At the DFT-r2SCAN level, Lu3Be2Si4 (space group C2/m) shows a volume-normalised absorption cross-section of a small spherical particle in water over 400–700 nm of 13 μm²/μm³ and a volume-normalised absorption cross-section of a small spherical particle in water over 700–1350 nm of 4.6 μm²/μm³.
At the DFT-r2SCAN level, TiMn2Sb (space group Fm-3m, cubic) shows a ΔHf of -0.23 eV/atom.
According to r2SCAN shifted to the HSE06 gap, BiAlCrO6 (space group P42nm) has a zero-frequency electronic refractive index of 2.42, an ion-clamped dielectric constant of 5.88, a n(589 nm) of 2.69, a static electronic birefringence of 0.082, a birefringence at 589 nm of 0.132 and an E_onset (direct absorption, α = 1/μm) of 2.31 eV.
According to GW (G0W0 from HSE06), Ge3As2Te6 (space group R-3m) has a computed minimum direct band gap of 0.53 eV, a quasiparticle weight at the valence band maximum of 0.78, a QP weight at the CBM of 0.77, a computed E_gap with SO coupling of 0.32 eV and a computed lowest direct energy gap with spin–orbit effects of 0.32 eV.
At the r2SCAN + SOC level, TlCrO4F (space group C2/m) shows a valence-band spin splitting of 0.00 meV, a k-linear spin-splitting coefficient of the valence band of 0.00 eV Å, a SOC-induced conduction-band spin splitting of 0.00 meV and a conduction-band spin-splitting coefficient α of 0.00 eV Å.
At the DFT-r2SCAN level, Sr2Zn3InGa4 (space group P-4m2) shows an interband contribution to ε2 at 0.5 eV of 37, an interband contribution to ε2 at 0.75 eV of 23, an interband contribution to ε2 at 1 eV of 15, an interband contribution to ε2 at 1.25 eV of 13, an interband contribution to ε2 at 1.5 eV of 20 and an interband contribution to ε2 at 2 eV of 20.
At the r2SCAN shifted to the HSE06 gap level, K3PH6 (space group Cmc21, orthorhombic) shows an a-axis refractive index at 589 nm of 1.70, a nb(589 nm) of 1.77 and a refractive index n in the crystallographic c direction at λ = 589 nm of 1.68.
At the r2SCAN+U level, MnCaO2 (space group Pmmn, orthorhombic) shows a computed energy gap of 2.96 eV.
At the DFT-r2SCAN level, Al9NiSr (space group P63/mmc, hexagonal) shows a Vzz at the Sr nucleus of -1.43 ×10²¹ V/m², a η of the EFG at Sr of 0.00, a magnitude of the Sr quadrupole coupling constant of 10.5 MHz and a Sr NQR frequency ν_NQR (highest line) of 1.75 MHz.
At the r2SCAN shifted to the HSE06 gap level, Ca5Ge2N6 (space group C2/c, monoclinic) shows an E_onset (direct absorption, α = 1/μm) of 3.58 eV, a computed energy difference ΔE (absorption onset minus band gap) of 0.39 eV, an E_onset (direct absorption, α = 10/μm) of 4.00 eV, a direct absorption coefficient at 589 nm of 0.00 per μm and a limiting efficiency of a 0.5-micrometre-thick solar cell based on the direct absorption spectrum of 1.1 %.
At the r2SCAN+rVV10 level, SnHgAg2Se2S2 (space group Fmm2, orthorhombic) shows an elastic stiffness constant C44 of 12.3 GPa, an elastic stiffness constant C55 of 18.2 GPa and an elastic stiffness constant C66 of 5.9 GPa.
At the DFT-r2SCAN level, Co3Ni12Al (space group P4/mmm) shows a N(EF) of 0.87 per eV per atom.
At the r2SCAN+rVV10 level, Er(NO3)3 (space group P21/c) shows an elastic stiffness constant C44 of 9.9 GPa, an elastic stiffness constant C55 of 11.1 GPa, an elastic stiffness constant C66 of 18.4 GPa, an elastic stiffness constant C15 of -5.1 GPa, an elastic stiffness constant C25 of -3.3 GPa and an elastic stiffness constant C35 of -6.2 GPa.
At the DFT-r2SCAN level, YZrIn2 (space group P4/mmm) shows a Vzz at the In nucleus of -14.5 ×10²¹ V/m², a η of the EFG at In of 0.00, a magnitude of the In quadrupole coupling constant of 272 MHz and an In NQR frequency ν_NQR (highest line) of 45.3 MHz.
At the DFT-HSE06 level, LiO8 (space group R-3m, rhombohedral) shows a max abs(m) in O atomic spheres of 0.54 μ_B.
At the DFT-r2SCAN level, LiCuMgS2 (space group Pccm) shows a magnitude of the Cu quadrupole coupling constant of 67.1 MHz, a Cu NQR frequency ν_NQR (highest line) of 33.9 MHz, a Vzz at the Mg nucleus of 0.63 ×10²¹ V/m², a η of the EFG at Mg of 0.93, a magnitude of the Mg quadrupole coupling constant of 3.03 MHz and a Mg NQR frequency ν_NQR (highest line) of 0.810 MHz.